First-principles data

- HfNi2ZnAl4 (I4/mmm): rVV10 density of electronic states g(E) within roughly 0.4 eV on either side of the Fermi level 0.380 states/eV per atom
- rock-salt strontium sulfide (Fm-3m), (110)-oriented surface, 4.2 Å thick film: HISS (remark: doubtful: it includes the strain energy of another functional's geometry) surface energy σ 0.8 J m⁻²
- Ti7Nb3Ga3Sb3 (P-62m), neutral gallium antisite on the antimony site (Ga_Sb), 32-atom supercell, elemental reference states: r²SCAN E_f 0.1 eV
- Au4ZnGe (Fddd), (010)-oriented surface, 8.9 Å thick film: vdW-DF2 work function φ 5.2 eV
- LiAuBr2 (R-3m): RS-DDH calculated energy band gap 4.4 eV
- Mg2Cd3Te5 (I-4m2): PBEsol volume 34 Å3/atom
- MnCu2Zn6 (C2/m): PET-OMat-S (machine-learned potential) (remark: not the ground state) modulus of rigidity (Hill average) 26.31 GPa, Hill-averaged Young's modulus 71.99 GPa, ν_VRH 0.368, isotropic aggregate VP 4.056 km/s, aggregate shear-wave velocity VS 1.853 km/s, Debye temperature (elastic) 259.0 K
- ScZnSn (Pnma), (100)-oriented surface, 13.3 Å thick film: PBEsol surface energy σ 1.4 J m⁻²
- MgAg2SiTe4 (I-42m): PET-OMAD-S (machine-learned potential) bulk modulus B0 44 GPa
- CrTi3C3N (Cm), neutral nitrogen vacancy (V_N), 32 atoms/cell: WC density of electronic states g(E) within roughly 0.4 eV on either side of the Fermi level 0.331 states/eV per atom, spin polarization near the Fermi level 6.40 %, total spin magnetic moment of the cell 1.71 μ_B, largest single-site spin moment (m_max) 1.456 μ_B
- In3Al4P6As (Cm), neutral indium vacancy (V_In) (site 2 of 3), 42 atoms/cell: r²SCAN average outward breathing displacement of the defect's nearest neighbours -0.122 Å, largest host-atom relaxation distance 0.276 Å
- Ba2RuAlO6 (R-3m), neutral Ru-on-Al antisite (site 2 of 2), 40-atom cell: r2SCAN+D3(BJ) (remark: not the ground state) total spin magnetic moment of the cell 11 μ_B, largest single-site spin moment (m_max) 1.681 μ_B
- Mn2ZnO6 (P-31m), (10-11)-oriented surface, 11.9 Å thick film: PBEsol density of electronic states g(E) within roughly 0.2 eV on either side of the Fermi level 0.348 states/eV per atom, spin polarization near the Fermi level 99.82 %, largest single-site spin moment (m_max) 2.106 μ_B
- Zn2SSe (Pmc2_1), copper replacing zinc (Cu_Zn) (site 3 of 4), 1 out of 16: r²SCAN substitution energy 1.7 eV
- MgLa2Al (P4/mmm), (110)-oriented surface, 10.7 Å thick film: LDA (remark: doubtful: it includes the strain energy of another functional's geometry) surface energy σ 1.0 J m⁻²
- Zr3Pt2AuAl3 (P31m), nickel replacing platinum (Ni_Pt), 1 out of 6: mBEEF density of electronic states g(E) within roughly 0.4 eV on either side of the Fermi level 0.514 states/eV per atom
- Ta8V (I4/mmm): PBEsol density of electronic states g(E) within roughly 0.2 eV on either side of the Fermi level 1.366 states/eV per atom, modulus of rigidity (Hill average) 68.01 GPa, Hill-averaged Young's modulus 183.8 GPa, C11 291.0 GPa, C12 163.4 GPa, C13 163.9 GPa
- CaIrAl4Si2 (P4/mmm), indium replacing silicon (In_Si), 1 out of 8: LDA substitution energy 0.6 eV
- RuGaO4, (001) film, ~8 Å thick ({101} of the parent tetragonal lattice), outermost O replaced by Se: v2-sregTM work function φ 5.2 eV
- Fe6SiGe2 (P31m), neutral Fe vacancy (4-fold site), 27-atom cell, from the pure elements: r2SCAN+rVV10 E_f 0.8 eV
- Ta3WMo2 (Cmmm), (100)-oriented surface, 6.9 Å thick film: PBEsol (remark: doubtful) density of electronic states g(E) within roughly 0.2 eV on either side of the Fermi level 1.125 states/eV per atom
- Ba2Bi2O2Te3 (C2/m): r2SCAN+D3(BJ) (remark: doubtful) orientationally averaged effective hole mass (harmonic average) 0.328 m_e
- BaMg3La2 (P4/mmm): BLYP calculated energy band gap 0.0 eV
- Sc2CoNiGa10 (P4/mmm), neutral Ga vacancy (next to 8 Ga and 4 Sc), 28-atom cell: LDA density of electronic states g(E) within roughly 0.4 eV on either side of the Fermi level 0.360 states/eV per atom
- Ti4InGeC2 (P-6m2), neutral titanium vacancy (V_Ti) (site 1 of 2), 32 atoms/cell: HISS (remark: doubtful: the average over energy may be far from the value at the Fermi level itself, and can even change the other way) density of electronic states g(E) within roughly 0.4 eV on either side of the Fermi level 0.282 states/eV per atom
- Ga3P2As (C222), neutral gallium antisite on the phosphorus site (Ga_P) (site 3 of 3), 24-atom supercell, elemental reference states: PET-OMat-S+D3(BJ) (machine-learned potential) E_f 2.2 eV
- NaIrS2 (P-3m1), (11-20)-oriented surface, 3.6 Å thick film: SCAN+rVV10 (remark: doubtful) work function φ 4.7 eV
- BaAu2SnS4 (I222), (010)-oriented surface, 11.5 Å thick film: PBEsol surface energy σ 0.2 J m⁻²
- IrRh2, (001) film, approximately 11 Å thick, with Cu on the outermost Ir sites: LDA density of electronic states g(E) within roughly 0.2 eV on either side of the Fermi level 1.373 states/eV per atom
- Sn2Si3C2Ge3 (C2), antimony replacing tin (Sb_Sn), 1 out of 6: PBEsol substitution energy 0.5 eV
- PtAgCu5Al (R3m), lead replacing silver (Pb_Ag), 1 out of 4: PBEsol density of electronic states g(E) within roughly 0.4 eV on either side of the Fermi level 0.329 states/eV per atom
- CoAsO4 (Imma), Ge substituting for As, 1 in 4: r²SCAN total spin magnetic moment of the cell 1 μ_B, largest single-site spin moment (m_max) 0.175 μ_B